rhombohedral Co3Zn2Ge2 in R-3m | PBEsol | electronic DOS in a window of about ±0.4 eV centered on the Fermi energy 0.700 states/eV per atom
cubic MnRuCoGa in F-43m, neutral Ru-on-Co antisite defect (RuCo), 32-atom cell | PBEsol | electronic DOS in a window of about ±0.4 eV centered on the Fermi energy 0.697 states/eV per atom | spin polarization ratio near the Fermi energy 73.56 % | total magnetization of the cell 23.61 μ_B | largest local spin magnetic moment μ_spin 2.625 μ_B
tetragonal CaZn11 in I4_1/amd | r2SCAN+D4 | electronic DOS in a window of about ±0.4 eV centered on the Fermi energy 0.179 states/eV per atom
Ca5Zn2Al in Fmmm, Sn substituting for Zn, 1 in 8 | HISS+SOC | electronic DOS in a window of about ±0.4 eV centered on the Fermi energy 0.569 states/eV per atom